Computed values

According to harmonic transition-state theory on RPBE//rev-vdW-DF2, CH3CH2OH* dissociation to CH3CHOH* and H* on Rh(111) with 1.9 preadsorbed methylcyclopentadienyl groups per nm² (1.57 nm² of surface per periodic cell) (remark: the reactant is unbound in this method, so this means little) has a log10(k_f/s⁻¹) at 200 °C of 6.0, a log10(k_f/s⁻¹) at 300 °C of 7.3 and a log10(k_f/s⁻¹) at 400 °C of 8.2.
At the harmonic transition-state theory on RPBE//rev-vdW-DF2 level, the reaction Hf(CH3O)(MeCp)(CH3)* → Hf(CH3O)(CH3)* + (MeCp)* on Hf/N-terminated HfN(100) shows a log10(k_f/s⁻¹) at 200 °C of -4.1, a log10(k_f/s⁻¹) at 300 °C of -1.2, a log10(k_f/s⁻¹) at 400 °C of 0.8 and a log10 of the reverse rate constant in s⁻¹ at 300 °C, per site at unit coverages of 4.5.